[DD-PBE0 on HSE06 geometries] monoclinic hafnia, (N_O–Zr_Hf) defect complex, charge +2, spin 1/2, on the O site with 3 Hf at a mean 2.08 Å, about C1 symmetry, nucleus: O with 1 Zr at 2.07 Å and 2 Hf at 2.08 to 2.15 Å, 2.62 Å from the atom with the most spin: isotropic hyperfine interaction with the oxygen-17 nucleus = -4.86 MHz, anisotropic part b of the ¹⁷O hyperfine interaction (A∥ = a_iso + 2b) = -5.27 MHz, nuclear quadrupole coupling constant of ¹⁷O = 0.70 MHz, integrated spin magnetization in the atom's Voronoi volume = 0.032 electrons